perovskite BaTiO3 with 1 Bi for Ba and 1 K for Ba in 8 formula units, lowest arrangement found, stress-free, space group Cm by r²SCAN+rVV10 (remark: not checked against measurements; functionals give different space groups) → average length of the bonds to barium 2.816 Å, shortest Ba bond length 2.724 Å, ECN of Ba 11.5, largest deviation of Ba from its ideal lattice site 0.24 Å, average length of the bonds to potassium 2.856 Å, shortest K bond length 2.829 Å
perovskite (BaTiO3)_8 containing 4 Ba-site Ca and 4 Ti-site Hf, single SQS, zero stress, space group P1 by r²SCAN+rVV10 (remark: not checked against measurements) → average length of the bonds to barium 2.810 Å, shortest Ba bond length 2.622 Å, ECN of Ba 10.5, largest deviation of Ba from its ideal lattice site 0.15 Å, average length of the bonds to calcium 2.540 Å, shortest Ca bond length 2.360 Å